DFT results

According to HISS, N on O's site next to a vacancy of O in monoclinic HfO2 (P21/c) (on the O site with 3 Hf neighbours at a mean 2.08 Å and the O site with 3 Hf neighbours at a mean 2.08 Å, net spin 1 μB at charge +2 and 0 μB at charge +1, in a metastable form at charge +1) (remark: one charge is never the lowest (negative U); the host also self-traps holes; such values missed their lab check) has a vertical emission energy for radiative hole capture at charge state +1 of 1.22 eV and an E<sub>opt</sub> (vertical), hole photoionization to the valence band from charge +2 of 3.83 eV.